DFT results

We ran DFT-PBEsol on NaClF in I4/mmm and found that its average volume per atom is 17.1 Å³ per atom.
We ran DFT (LDA) on NaAgS in Cmme and found that its conduction-band effective mass is 0.34 m₀.
We ran hybrid DFT (HSE06) on ZrPd3B in Pm-3m and found that its calculated band gap Eg is 0.00 eV.
We ran DD-RSH-CAM on MgZnTe2 in P-4m2 (biaxially strained by -2.25% in the (001) plane) and found that its calculated band gap Eg is 3.04 eV.
When InGaAl2Sb4 in P-4m2 is calculated with DFT (r2SCAN), the hole effective mass (harmonic mean over directions) is 0.128 m₀.
When TiRuNiAl in F-43m is calculated with optPBE-vdW (remark: without LO-TO splitting), the ω_max(Γ) is 308 cm-1.
When Ca2AgAs in Fm-3m is calculated with PBE0 (remark: doubtful: the k-points may have missed a band edge, or a crossing of bands), the calculated direct band gap is 0.699 eV.
We ran rVV10 on Ca2Ga2S5 in P-3m1 and found that its formation enthalpy is -1.44 eV atom⁻¹.
When Y2Mn2CoNiGe4 in C222 is calculated with hybrid DFT (HSE06) (remark: doubtful: the cell isn't fully relaxed), the DOS within ~0.2 eV of EF is 0.242 states/eV per atom, the spin polarisation of the electronic states near the Fermi level is -23.52 % and the largest local magnetic moment (spin contribution) is 4.088 Bohr magnetons.
We ran hybrid DFT (HSE06) on Au4AgIn in C2/m and found that its DOS within ~0.2 eV of EF is 0.267 states/eV per atom.
When Ba2Ca2Zn2BiAs3 in Cm is calculated with hybrid DFT (HSE06), the calculated band gap Eg is 0.80 eV.
We ran hybrid DFT (HSE06) on Sc2AgCu in Cmcm and found that its calculated band gap Eg is 0.00 eV.
We ran HSE12+SOC on Ir2PdAl3 in P4/mmm and found that its DOS within ~0.2 eV of EF is 0.130 states/eV per atom.
When ZrTa2C in Cmmm (+2% biaxial strain in the (001) plane) is calculated with optPBE-vdW, the average volume per atom is 17.0 Å³ per atom.
When Ba2MgSeO6 in Fm-3m is calculated with DFT (LDA), the conduction-band effective mass is 0.30 m₀.
When NaO in P-62m is calculated with rSCAN, the calculated direct band gap is 2.897 eV.
We ran PET-OMat-S (machine-learned potential) on HfTaW4C4 in P2/m and found that its G_Hill is 102.5 GPa, its Young's modulus (Voigt–Reuss–Hill average) is 275.3 GPa, its highest zone-center phonon frequency of the computed cell is 678.3 cm-1, its E_mix (ref. HfW2C2 and TaW2C2, both R-3m) is -6.147 meV per atom, its ν_VRH is 0.343 and its polycrystalline longitudinal sound velocity is 5.279 km/s.
We ran PET-OMat-S (machine-learned potential) on CoCu2In2 in P3m1 and found that its B0 is 94 GPa.
We ran DFT-PBEsol on W4MoC4 in I4/m and found that its B0 is 313 GPa.
We ran hybrid DFT (HSE06) on AgPdIn2Bi2 in F222 and found that its formation enthalpy is -0.16 eV atom⁻¹.
When CaS3 in P-421m is calculated with hybrid DFT (HSE06), the formation enthalpy is -0.98 eV atom⁻¹.
When Sr2BN2I in R-3m is calculated with DFT-PBEsol (remark: without LO-TO splitting), the ω_max(Γ) is 1722 cm-1.
We ran PET-OMAD-S (machine-learned potential) on K2BrI in R-3m and found that its lowest optical phonon frequency at Γ (imaginary shown as negative) is 56.70 cm-1.
When Ta2CSb in P63/mmc is calculated with DFT (r2SCAN), the lowest optical phonon frequency at Γ (imaginary shown as negative) is 64.28 cm-1.